First-principles data

- monoclinic Mn2FeO4 in No. 15: r²SCAN+U elastic constant (C11) 219 GPa, elastic constant (C12) 154 GPa, elastic constant (C13) 132 GPa, elastic constant (C22) 218 GPa, elastic constant (C23) 131 GPa, elastic constant (C33) 205 GPa